indium arsenide (InAs), film with its surfaces parallel to the (110) planes, about 13 Å thick, with antimony in place of the outermost arsenic by PBE -> ionization potential 4.43 eV
(100)-oriented orthorhombic Ga$_{3}$PAsSb surface (space group Imm2, No. 44), film 4.0 angstroms in thickness by LDA -> ionization potential 4.88 eV
orthorhombic hafnium silicate (HfSiO$_{4}$) (space group Pmn2$_{1}$, No. 31), (100) slab, film 4.5 angstroms in thickness by revPBE -> ionization potential 6.16 eV
zinc-blende AlP (space group F-43m), (110) surface, 5.8 Å film by r²SCAN -> ionization potential 5.79 eV
villiaumite (sodium fluoride), (001) slab, film 9.0 angstroms in thickness by r2SCAN+D3(BJ) -> ionization potential 7.21 eV
(100)-oriented monoclinic Pb$_{6}$S$_{5}$Se surface (space group C2/m, No. 12), film 12.8 angstroms in thickness by LAK -> ionization potential 4.70 eV
(001)-oriented rock salt rubidium fluoride surface, film 8.6 angstroms in thickness by PBE -> ionization potential 5.69 eV
monoclinic scandium(III) sulfide (Sc$_{2}$S$_{3}$) (space group C2/m, No. 12), (010) slab, film 10.9 angstroms in thickness by vdW-DF-cx -> ionization potential 5.37 eV
(001)-oriented rutile-type chromium dioxide surface, film 4.4 angstroms in thickness by PBE -> ionization potential 6.42 eV
(001)-oriented rock salt strontium oxide surface (space group Fm$\bar{3}$m, No. 225), film 12.8 angstroms in thickness by PBE+D4 -> ionization potential 3.54 eV
PdSeO3, neutral O vacancy (3-fold site) in a sheet, 20-atom cell by PBE (remark: doubtful) -> ionization potential 5.66 eV
wurtzite HgTe (space group P63mc), (10-10) surface, 4.0 Å film by r²SCAN -> ionization potential 5.22 eV [expt.: HgTe (F-43m): ionisation energy 5.5 eV (photoelectric threshold)]
(100)-oriented orthorhombic In$_{3}$Al$_{2}$As$_{2}$Sb$_{3}$ surface (space group Imm2, No. 44), film 8.9 angstroms in thickness by r²SCAN -> ionization potential 4.89 eV
(11$\bar{2}$0)-oriented trigonal GaAlNP surface (space group P3m1, No. 156), film 7.0 angstroms in thickness by HSE06 -> ionization potential 5.70 eV
(110)-oriented orthorhombic LaSO surface (space group Cmce, No. 64), film 13.4 angstroms in thickness by r²SCAN -> ionization potential 3.70 eV
(010)-oriented monoclinic CsGaSe$_{3}$ surface (space group P2$_{1}$/c, No. 14), film 6.4 angstroms in thickness by PBE0@PBE -> ionization potential 5.35 eV
vacancy-ordered double perovskite Cs2SnCl6 (space group Fm-3m), (111) surface, 12.4 Å film by PBEsol+D3(BJ) -> ionization potential 6.79 eV
(11$\bar{2}$0)-oriented trigonal CdZnSeTe surface (space group P3m1, No. 156), film 8.5 angstroms in thickness by HSEsol -> ionization potential 6.03 eV
AlGaSe$_{2}$, nanosheet by PBE+D3 (remark: doubtful) -> ionization potential 5.68 eV
hafnium diselenide (HfSe$_{2}$), nanosheet by LDA -> ionization potential 5.79 eV
wurtzite AlSb (space group P63mc), (11-20) surface, 6.5 Å film by r²SCAN -> ionization potential 5.31 eV [expt.: AlSb (F-43m): ionisation energy 5.2 eV]
β-TaNO (space group P21/c), (001) surface, 5.2 Å film by PBE -> ionization potential 6.41 eV
TiSn$_{2}$Se$_{6}$, nanosheet by r²SCAN -> ionization potential 5.94 eV
(100)-oriented orthorhombic GaAl$_{2}$P$_{2}$As surface (space group Imm2, No. 44), film 11.7 angstroms in thickness by PBEsol -> ionization potential 5.45 eV